Computed values

Ruddlesden-Popper Sr5Ti4O13 with 2 La_Sr + 2 Sc_Ti in a supercell of 2 formula units, lowest arrangement found, stress-free, space group P-1, the ideal Ruddlesden-Popper cell's axes a ≤ b, single domain at 0 K and fixed strain | DFT-LDA (remark: the same calculation in r2SCAN+rVV10 missed its lab check) | a-axis large-signal dielectric constant κ for a ±1 MV/cm field swing 86.0 | change in a-axis polarization from 0 to 1 MV/cm 7.53 μC cm⁻² | dielectric energy density under a field of 1 MV/cm applied along a 3.50 J/cm³
a (111) superlattice of rock-salt SrO and BaO, 3 and 1 cation planes in turn, stress-free, space group R-3m, pseudocubic axes a ≤ b ≤ c, single domain at 0 K and fixed strain | DFT-LDA (remark: not checked against measurements) | out-of-plane εr between E = ±1 MV/cm 24.2 | induced polarization perpendicular to the layers at E = 1 MV/cm 2.05 μC cm⁻² | stored energy density U at 1 MV/cm along the stacking direction 1.03 J/cm³
perovskite BaZrO3 with 1 La and 1 K for Ba per 8 formula units, lowest arrangement found, stress-free, space group P-4m2, pseudocubic axes a ≤ b ≤ c, single domain at 0 K and fixed strain | DFT-LDA (remark: not checked against measurements) | effective k value along b over ±1 MV/cm 44.3 | P_ind along b at 1 MV/cm 3.84 μC cm⁻² | energy storage density at 1 MV/cm along b 1.93 J/cm³
perovskite (CaTiO3)_8 containing 1 substitutional Cd at Ca positions, stress-free, space group Pm, pseudocubic axes a ≤ b ≤ c, single domain at 0 K and fixed strain | DFT-LDA (remark: the same calculation in r2SCAN+rVV10 missed its lab check; the perovskite cell's tilts and polarity may come from its cation order; the cell is polar, so this may be a frozen ferroelectric's response; r2SCAN+rVV10 overestimates undoped CaTiO3's permittivity) | a-axis large-signal dielectric constant κ for a ±1 MV/cm field swing 122 | change in a-axis polarization from 0 to 1 MV/cm 10.75 μC cm⁻² | dielectric energy density under a field of 1 MV/cm applied along a 5.01 J/cm³
perovskite CaTiO3 with 1 Sc for Ti and 1 interstitial H in 8 formula units, lowest arrangement found, stress-free, space group P1, pseudocubic axes a ≤ b ≤ c, single domain at 0 K and fixed strain | DFT-LDA (remark: the same calculation in r2SCAN+rVV10 missed its lab check; the cell is polar, so this may be a frozen ferroelectric's response; r2SCAN+rVV10 overestimates undoped CaTiO3's permittivity) | effective k value along b over ±1 MV/cm 85.4 | P_ind along b at 1 MV/cm 7.47 μC cm⁻² | energy storage density at 1 MV/cm along b 3.39 J/cm³
perovskite BaZrO3 supercell of 8 formula units with 2 Zr replaced by Ta and 1 Ba removed, lowest arrangement found, stress-free, space group R-3m, pseudocubic axes a ≤ b ≤ c, single domain at 0 K and fixed strain | DFT-LDA (remark: not checked against measurements) | effective k value along c over ±1 MV/cm 58.6 | Pc(Ec = 1 MV/cm) − Pc(0) for a field along c 5.10 μC cm⁻² | dielectric energy density at an applied field of 1 MV/cm in the c direction 2.54 J/cm³
B-doped rutile TiO2 with 1 B replacing Ti and 1 interstitial H per 16 formula units, lowest arrangement found, stress-free, space group P1, the ideal rutile cell's axes a ≤ b, single domain at 0 K and fixed strain | DFT (PBEsol) (remark: the same calculation in r2SCAN+rVV10 missed its lab check; the rutile cell can't hold a distortion that may lower it; the cell is polar, so this may be a frozen ferroelectric's response; undoped rutile TiO2 comes out much too soft) | effective k value along c over ±1 MV/cm 200 | dielectric polarization induced by a c-axis bias of 1 MV/cm of the stiffer polarity 16.68 μC cm⁻² | electrostatic energy density stored under a c-axis field of 1 MV/cm in the stiffer sense 7.56 J/cm³ | P(1 MV/cm) − P(0) along c in the softer sense 18.58 μC cm⁻² | U_stored (E = 1 MV/cm, E ∥ c, softer polarity) 8.60 J/cm³
rocksalt BaO with 2 Ba replaced by Mg in a supercell of 16 formula units, one quasi-random cell, stress-free, space group Cm, pseudocubic axes a ≤ b ≤ c, single domain at 0 K and fixed strain | DFT-LDA (remark: not checked against measurements; the cell is polar, so this may be a frozen ferroelectric's response) | effective k value along b over ±1 MV/cm 31.0 | polarisation response to a 1 MV/cm field along b, in the less polarisable sense 2.61 μC cm⁻² | energy storage density at 1 MV/cm along b, in the stiffer direction 1.29 J/cm³ | ΔPb from 0 to 1 MV/cm (E ∥ b, softer sense) 2.70 μC cm⁻² | energy-storage density W at E = 1 MV/cm (E ∥ b, softer polarity) 1.35 J/cm³
Ruddlesden-Popper Sr4Ti3O10 with 2 Ba for Sr in 2 formula units, lowest arrangement found, stress-free, space group I4mm, the ideal Ruddlesden-Popper cell's axes a ≤ b, single domain at 0 K and fixed strain | DFT-LDA (remark: the same calculation in r2SCAN+rVV10 missed its lab check; functionals disagree on whether it's polar; the cell is polar, so this may be a frozen ferroelectric's response) | effective k value along b over ±1 MV/cm 148 | P_ind along b at 1 MV/cm 13.00 μC cm⁻² | energy storage density at 1 MV/cm along b 5.09 J/cm³